DFT results

Task: estimate the rev-vdW-DF2 result for the reaction CH3CH(CH3)NC(CH3)(O)NCH(CH3)CH3* → iPr-amd* + O* on Co(0001) (iPr-amd: N,N'-diisopropylacetamidinate).
Answer: r(C···O) of the scissile bond in the transition structure 1.68 Å, modulus of the imaginary harmonic frequency of the transition structure on a rigid slab 381 cm^-1, Q<sub>ads</sub>^TS (Bader, net) -1.24 e and ZPE correction to E<sub>a</sub>,fwd -0.03 eV

Task: estimate the rev-vdW-DF2 result for the reaction CH3N(CH3)CHO* → CH3N(CH)CH3* + O* on Cu(111).
Answer: r(C···O) of the scissile bond in the transition structure 1.98 Å, modulus of the imaginary harmonic frequency of the transition structure on a rigid slab 139 cm^-1, Q<sub>ads</sub>^TS (Bader, net) -0.73 e and ZPE correction to E<sub>a</sub>,fwd -0.07 eV